Simulation summary

r2SCAN ΔSCF predicts that a gallium–arsenic divacancy (VGa–VAs) in CuAu-I ordered InGaAs2 in P-4m2, #115 (In and Ga in alternate (001) planes (the real alloy is mostly random), charge 0, atom: In with 3 As at 2.58 to 2.59 Å, 3.1 Å from the defect) (remark: such values missed their lab check, which had only other elements; one k-point can split like atoms by about 0.3 eV) has an In 3d initial-state CLS vs. defect-free bulk of 0.66 eV.